Calculated properties

Q: What does PBEsol give for MoRb2Br5I [I4mm]?
A: The net moment is 0.22 μB/atom.

Task: estimate the r²SCAN+D3(BJ) result for O [I4/mmm] (remark: doubtful).
Answer: mean distance to the nearest neighbour 1.220 Å, shortest distance from O to its first shell of neighbours 1.220 Å and longest distance from O to its first shell of neighbours 1.220 Å